Calculated properties

At the r2SCAN+rVV10 with HSE06 band edges level, HfO$_{2}$(001) (P4$_{2}$/nmc) covered by ScN(100) (Fm-3m) shows an E$_{v}$(film) - E$_{v}$(substrate) of 3.00 eV and an E$_{c}$(film) - E$_{c}$(substrate) of -2.38 eV. At the r2SCAN+rVV10 with HSE06 band edges level, Cu$_{2}$O(110) (Pn-3m) covered by SiC(110) (F-43m) shows an E$_{v}$(film) - E$_{v}$(substrate) of -0.25 eV and an E$_{c}$(film) - E$_{c}$(substrate) of 0.02 eV. At the r2SCAN+rVV10 level, GaSb(110) (F-43m) covered by InP(110) (F-43m) shows an E$_{v}$(film) - E$_{v}$(substrate) of -1.00 eV. At the r2SCAN+rVV10 with HSE06 band edges level, AlP(110) (F-43m) covered by ZnGeAs$_{2}$(110) (I-42d) (remark: not checked against measurements) shows an E$_{v}$(film) - E$_{v}$(substrate) of 1.25 eV and an E$_{c}$(film) - E$_{c}$(substrate) of 0.01 eV. According to r2SCAN+rVV10 with dielectric-dependent hybrid r2SCAN band edges, CuGaTe$_{2}$(110) (I-42d) covered by CuAlTe$_{2}$(110) (I-42d), lattice match 3 (remark: this method missed its lab check) has an E$_{v}$(film) - E$_{v}$(substrate) of -0.36 eV and an E$_{c}$(film) - E$_{c}$(substrate) of 0.74 eV. At the r2SCAN+rVV10 with HSE06 band edges level, BaTiO$_{3}$(210) (P4mm) covered by Mg$_{2}$Ge(111) (Fm-3m) shows an E$_{v}$(film) - E$_{v}$(substrate) of 3.26 eV and an E$_{c}$(film) - E$_{c}$(substrate) of 0.39 eV. At the r2SCAN+rVV10 level, I-42d ZnSiAs2(110) on P-4m2 AlGaAs2(100) [zincblende (110)] (remark: not checked against measurements) shows an E$_{v}$(film) - E$_{v}$(substrate) of 0.16 eV and an E$_{c}$(film) - E$_{c}$(substrate) of 0.12 eV. At the r2SCAN+rVV10 with HSE06 band edges level, GaSb(110) (F-43m) covered by As$_{2}$Te$_{3}$(201) (C2/m) shows an E$_{v}$(film) - E$_{v}$(substrate) of -0.53 eV and an E$_{c}$(film) - E$_{c}$(substrate) of -0.48 eV. At the r2SCAN+rVV10 with HSE06 band edges level, PbS(100) (Fm-3m) covered by SrSi$_{6}$N$_{8}$(100) (Imm2) shows an E$_{v}$(film) - E$_{v}$(substrate) of -2.01 eV. At the r2SCAN+rVV10 with HSE06 band edges level, MoS$_{2}$(0001) (P6$_{3}$/mmc) covered by SrS$_{2}$(112) (I4/mcm) shows an E$_{v}$(film) - E$_{v}$(substrate) of 0.86 eV and an E$_{c}$(film) - E$_{c}$(substrate) of 1.79 eV. At the r2SCAN+rVV10 with HSE06 band edges level, Pr$_{2}$O$_{2}$S(01-11) (P-3m1) covered by ZnS(110) (F-43m) (remark: 4f levels left out) shows an E$_{v}$(film) - E$_{v}$(substrate) of 0.20 eV and an E$_{c}$(film) - E$_{c}$(substrate) of -0.27 eV. According to r2SCAN+rVV10 with HSE06 band edges, SrSb$_{2}$O$_{6}$(10-12) (P-31m) covered by MgGeN$_{2}$(010) (Pna2$_{1}$) has an E$_{v}$(film) - E$_{v}$(substrate) of 2.48 eV and an E$_{c}$(film) - E$_{c}$(substrate) of 1.80 eV.